DFT results

tetragonal germanium(IV) selenide (I-42d), (110) face, thickness t = 10.7 Å
functional: PBE
mean nearest-neighbor separation: 2.336 Å
film thickness t from the outermost nuclear positions: 10.82 Å
separation of the closest pair of atoms: 2.178 Å

orthorhombic Ag7Ca2 (Cmcm), (001) face, thickness t = 14.3 Å
functional: PBE
mean nearest-neighbor separation: 2.912 Å
film thickness t from the outermost nuclear positions: 11.96 Å
separation of the closest pair of atoms: 2.761 Å

monoclinic AlB3N2P2 (Cm), two-dimensional crystal, 1L
functional: PET-OMAD-S+D3(BJ) (machine-learned potential)
cleavage energy E_cl: 0.47 J m⁻²

orthorhombic dibarium stannate (Pbam), indium incorporated on the tin sublattice, on 1 of 4 sublattice sites
functional: r2SCAN
remark: doubtful: the moment doesn't fit the electron count, so bands are partly filled on this k-mesh
M_tot per cell: 0.777 Bohr magnetons
largest local magnetic moment (spin contribution): 0.126 Bohr magnetons

rhombohedral MoRe3S4Te4 (R3m), neutral vacancy on the sulfur sublattice (next to 1 Mo and 2 Re), supercell of 24 atoms
functional: PBE
average outward displacement of the defect's nearest neighbors: -0.042 Å
maximum change in position of a host atom: 0.087 Å

rhombohedral Cd2MgO5Zn2 (R3m), copper incorporated on the cadmium sublattice (site 1 of 2), on 1 of 6 sublattice sites
functional: PBE
M_tot per cell: 1.008 Bohr magnetons
largest local magnetic moment (spin contribution): 0.547 Bohr magnetons

trigonal C4NbSi3 (P3m1), vanadium incorporated on the niobium sublattice, on 1 of 4 sublattice sites
functional: PBEsol
density of electronic states g(E) within roughly 0.4 eV on either side of the Fermi level: 0.233 states/eV per atom
spin polarization P close to the Fermi level: -2.01 %
M_tot per cell: 1.396 Bohr magnetons
largest local magnetic moment (spin contribution): 0.463 Bohr magnetons

tetragonal Al2AsO8P (I-4)
functional: PBE
enthalpy of formation: -2.27 eV atom⁻¹

cubic Cd3Te4Zn (Pm-3m)
functional: PET-OMAD-S (machine-learned potential)
enthalpy of formation: -0.22 eV atom⁻¹

YP (Fm-3m), (001) surface, 14.0 Å film
functional: PBEsol
calculated E_g: 0.00 eV
experiment: bulk YP (Fm-3m): band gap 1.0 eV

rhombohedral GaIn3N4 (R3m)
functional: PBE0
calculated E_g: 1.44 eV

hexagonal HfN2Zr (P-6m2)
functional: PBEsol
enthalpy of formation: -1.94 eV atom⁻¹

cubic cerium trialuminide (Pm-3m)
functional: r²SCAN+SOC
remark: doubtful
density of electronic states g(E) within roughly 0.2 eV on either side of the Fermi level: 1.426 states/eV per atom
average v_F: 1.978 10⁵ m/s

vacancy-ordered double perovskite cesium chlorostannate (Fm-3m)
functional: LDA
enthalpy of formation: -2.00 eV atom⁻¹

orthorhombic disilicon dinitride oxide (Cmc21), (010) face, thickness t = 8.3 Å
functional: PBE
calculated E_g: 2.93 eV

rhombohedral PbSSnTe (R3m)
functional: PBEsol
lowest zone-centre optic mode frequency (negative when imaginary): 35.35 cm⁻¹

monoclinic Sb4Se3Te3 (C2/m)
functional: PBEsol
lattice parameter along the a axis: 19.50 Å
length of lattice vector b: 4.147 Å
c lattice constant: 7.186 Å
mass density: 6.370 g cm⁻³
mean nearest-neighbor separation: 2.886 Å
β (conventional cell): 96.61 deg

palladium, (111) face, thickness t = 9.0 Å
functional: PBEsol
mean nearest-neighbor separation: 2.733 Å
film thickness t from the outermost nuclear positions: 6.710 Å
separation of the closest pair of atoms: 2.728 Å

PtNi2 (Immm), (100) surface, 4.0 Å film
functional: SevenNet-l3i5 (machine-learned potential)
specific surface energy: 2.23 J m⁻²

monoclinic CdMg2O6Zn3 (Cm)
functional: PBE
average electron effective mass: 0.21 m0

cubic AgAu7 (Fm-3m), neutral vacancy on the gold sublattice (next to 12 Au), supercell of 32 atoms, under silver-rich conditions
functional: r²SCAN+D3(BJ)
remark: doubtful: it includes the strain energy of another functional's geometry
formation enthalpy: 0.79 eV

Mo3S4Se2, two-dimensional crystal
functional: r²SCAN+rVV10
average two-dimensional elastic modulus E_2D: 127.1 N/m

Co2P (Pnma), (010) surface, 6.9 Å film
functional: PBEsol
density of electronic states g(E) within roughly 0.2 eV on either side of the Fermi level: 1.206 states/eV per atom

monoclinic Ge6Si5Sn (Cm), neutral antisite tin on the silicon sublattice (site 4 of 5), supercell of 36 atoms
functional: PBE
average outward displacement of the defect's nearest neighbors: 0.166 Å
maximum change in position of a host atom: 0.171 Å

PtTe2 (P-3m1), neutral Pt interstitial, 27-atom cell, Pt-rich
functional: PBEsol
formation enthalpy: 1.16 eV

Li4SSe (R-3m), As substituting for S, 25% As
functional: PBE+D3
calculated maximum gap around the Fermi energy: 2.185 eV
calculated occupied-unoccupied gap: 0.000 eV

hexagonal trisodium antimonide, (0001) face, thickness t = 9.5 Å
functional: PBE
calculated E_g: 0.56 eV
experiment: Na3Sb (hexagonal, Na3As type, P63/mmc): band gap 1.1 eV (n-type)

In2Ga3AlAs6 (Cm)
functional: PBEsol
average distance d_avg from As to the 4 nearest atoms: 2.515 Å

OPb2S, two-dimensional crystal
functional: PBEsol
calculated E_g: 1.34 eV

rhombohedral GaInS3 (R32), (10-10) face, thickness t = 7.4 Å
functional: PBE
conduction band minimum below the vacuum level: 4.96 eV

W2MoO9 (P-3m1)
functional: HSEsol
calculated E_g: 1.27 eV

GaAl2AsSb2 (P3m1)
functional: PET-OMat-S (machine-learned potential)
compression modulus: 52 GPa